Computed values

Calculations on ordered Sn0.75Ge0.25 (space group C2/c) (-3.6% equibiaxial strain in (001), other strain components zero) with DFT-PBEsol yield a mean density of states in a window of roughly ±0.2 eV centred on EF of 0.462 states/eV per atom and a mean in-plane normal stress in the tension-positive convention of -5.796 GPa.

Calculations on ordered Sn0.1Si0.9 (space group R3m) (constrained to the GeSi9 lattice) with WC yield a mean density of states in a window of roughly ±0.2 eV centred on EF of 0.092 states/eV per atom.

With EAM (force field), we obtain for Ta2MoCo9 (space group R3m) (remark: without LO-TO splitting) a top zone-centre optical mode of 296 1/cm.

With r²SCAN+rVV10, we obtain for ordered Sn0.125Si0.375Ge0.5 (space group P3m1) a mean density of states in a window of roughly ±0.2 eV centred on EF of 0.076 states/eV per atom.

With vdW-DF, we obtain for Zr2Nb4C3N3 (space group P3m1) a formation energy per atom of -1.1 eV per atom.

Calculations on Fe7Pt8Ni (space group Cmmm) (-3% biaxial strain in the (001) plane, other dimensions held) with DFT-PBEsol yield a net magnetization of 1.4 μ_B/atom.

With DFT-PBEsol, we obtain for ordered Sn0.25Si0.75 (space group P3m1) (constrained to the GeSi3 lattice) a mean density of states in a window of roughly ±0.2 eV centred on EF of 0.124 states/eV per atom.

Calculations on Ge3Si5 (space group Pmm2) (+3% biaxial strain in the (001) plane) with Tersoff (force field) yield an energy relative to the unstrained structure of 16.70 meV per atom and a mean in-plane normal stress in the tension-positive convention of 4.133 GPa.